Q: What does RPBE give for a single adatom of Mo on Co(0001) with one quarter of its top-layer sites taken by Ni (remark: functionals disagree on its spin; the added element's arrangement is assumed)?
A: The distance to the closest Co atom at the transition state for the easiest surface hop is 2.14 Å, the height h at the TS of the most favorable hop, above the top atom of the clean surface is 1.65 Å, the Bader charge at the transition state of the lowest-barrier hop is 0.36 e and the size of the adatom's Hirshfeld spin moment at the activated state of the easiest hop is 1.26 μB.